tetragonal O4SrW, +0.8% uniaxial deformation along [110] by hybrid DFT (HSE06) => calculated min. direct gap 6.053 eV
HfN2Ti [P-3m1, No. 164] by SevenNet-0 (machine-learned potential) => frequency of the lowest Γ-point optical mode (negative values denote imaginary frequencies) 88.94 cm-1
Cr2MnMo3V6 [Cmmm, No. 65], +2.4% uniaxial deformation along [010] by WC => electronic density of states near the Fermi level (within about 0.4 eV) 0.790 states/eV per atom
As5GaIn4 [Imm2, No. 44] by PET-OMat-S (machine-learned potential) => frequency of the lowest Γ-point optical mode (negative values denote imaginary frequencies) 45.68 cm-1
F5GaKRb [Pmmm, No. 47] by DFT (r2SCAN) => static εr 6
F2HfTe [R3m, No. 160] by DFT (PBEsol) => calculated min. direct gap 1.448 eV
vacancy-ordered double perovskite Rb2TeBr6 [Fm-3m] by DFT (r2SCAN) => atomic volume 36 Å³ per atom
BiLaNa2S2Te2 [P2/m, No. 10] by MS2 (remark: doubtful) => hole effective mass mh* harmonically averaged over directions 0.500 m_e
CN2Ni [R-3m, No. 166], -4.5% biaxial (0001) strain at constant perpendicular cell length by hybrid DFT (HSE06) (remark: doubtful: two programs disagree under PBEsol) => highest spin magnetic moment among all atomic sites 1.612 μ_B, E(ε) − E(0) 33.93 meV per atom, average in-plane stress (σxx + σyy)/2 (tensile > 0) -13.24 GPa
CrTa3 [P4/mmm, No. 123] by DFT (LDA) => atomic volume 16 Å³ per atom
NbSi4Ti4V [P4/m, No. 83] by AM05 => formation enthalpy -0.8 eV/atom
NaAlO2 [I-42d] by HISS => atomic volume 12 Å³ per atom
Bi5SbO8S [P1] by optPBE-vdW (remark: doubtful: the cell and its end members may not have kept one structure) => Bi6O8S–Sb6O8S mixing energy (R-3 endmembers as reference) 0.175 meV per atom
MgN4Th2Zn [Pmm2, No. 25] by rVV10+SOC => longitudinal wave velocity of the polycrystalline aggregate 4.587 km/s, transverse elastic wave velocity in the polycrystal 2.463 km/s, Debye temperature (elastic) 324.1 K
Al2AsSb [P-4m2], -1.5% uniaxial strain along [110] by PET-MAD-S 1.6 (machine-learned potential) => atomic volume 26 Å³ per atom
HgInNiRh [F-43m, No. 216], at the lattice parameters of MgRhNiIn by hybrid DFT (HSE06) => calculated band gap 0.0 eV
Cs2TiBr6 [Fm-3m], on the lattice of Cs2ZrBr6 by DFT (PBEsol) (remark: without LO-TO splitting) => highest phonon wavenumber at q = 0 (without LO–TO splitting) 248 cm-1
Pt2S3Se3Zr [P3m1, No. 156] by HSE06+D3(BJ) => atomic volume 20 Å³ per atom
BaO6Sr2Zn3 [C2, No. 5], under an applied pressure of 1.5 GPa by r2SCAN+SOC => atomic volume 15 Å³ per atom
Cr3Ir [Pm-3n] by DFT (LDA) => formation enthalpy -0.1 eV/atom
AlSb [F-43m, No. 216] by PET-MAD-S 1.6 (machine-learned potential) => average lattice thermal conductivity at 300 K 47.30 W/m·K, isotopically pure lattice thermal conductivity κ_pure at 300 K, averaged over x, y and z 48.69 W/m·K [experiment: thermal conductivity = 0.6 W/(cm K) (298 K, lattice part)]
Ga2Se2Te [R-3m] by r2SCAN+SOC => electronic density of states near the Fermi level (within about 0.2 eV) 0.252 states/eV per atom
LaPtZn [P-6m2, No. 187] by DFT (PBEsol) => electronic density of states near the Fermi level (within about 0.2 eV) 0.634 states/eV per atom, mean carrier speed at the Fermi energy 4.748 10⁵ m/s, polycrystalline shear modulus in the Voigt-Reuss-Hill approximation 14.76 GPa, Hill Young's modulus EH 42.04 GPa, single-crystal elastic constant C11 138.8 GPa, single-crystal elastic constant C12 127.2 GPa
SrIn2SnO6 [R-3] by DFT (PBEsol) => ⟨ε∞⟩ 3.747, mean long-wavelength refractive index 1.936, optical birefringence (extraordinary minus ordinary) -0.250
AgAl2Cu [I4/mmm, No. 139] by DFT (r2SCAN) => electronic density of states near the Fermi level (within about 0.2 eV) 0.352 states/eV per atom, mean carrier speed at the Fermi energy 8.994 10⁵ m/s, Drude plasma energy ħω_p averaged over directions 7.935 eV, Drude ħω_p (ab-plane component) 7.964 eV, ωp ∥ c 7.878 eV, product of resistivity and electron mean free path, averaged over directions 8.492 10⁻¹⁶ Ω m²
CsF6Rh [R-3, No. 148] by r2SCAN+SOC => magnetization M 0.2 Bohr magnetons per atom
AuNb4 [Fmmm, No. 69] by DFT (PBEsol) => atomic volume 17 Å³ per atom
Be2BiLi2P [P4mm, No. 99] by DFT (r2SCAN) => mass density 4.684 g/cm^3, nearest-neighbor distance averaged over all atoms 2.460 Å, a-axis length 3.869 Å, c-axis lattice parameter 6.439 Å, average distance from the Bi site to its 4 nearest neighbors 2.548 Å
Ge3La2Ru4Zn [P-4m2, No. 115] by HSEsol => electronic density of states near the Fermi level (within about 0.2 eV) 0.291 states/eV per atom
loellingite As2Fe by SevenNet-0 (machine-learned potential) => frequency of the lowest Γ-point optical mode (negative values denote imaginary frequencies) 87.61 cm-1
AgNiZn2 [P4/mmm] by DFT (r2SCAN) => mass density 9.128 g/cm^3, nearest-neighbor distance averaged over all atoms 2.634 Å, a-axis length 3.919 Å, c-axis lattice parameter 3.522 Å, average distance from the Ag site to its 8 nearest neighbors 2.634 Å
SrCu2O2 [I41/amd], -1% uniaxial strain along [001] by rigid-ion Morse (force field) (remark: doubtful: it relaxed to a cell whose proportions differ from the given one's by over 8%) => E(ε) − E(0) 0.709 meV per atom, uniaxial normal stress (compression negative) -1.671 GPa